First-principles data

With HSE06, we obtain for Nb2AlScO8 in P2, No. 3 (remark: doubtful: it includes the strain energy of another functional's geometry) an excess enthalpy over a mechanical mixture of P2/c ScNbO4 and P2/c AlNbO4 of 22.88 meV/atom.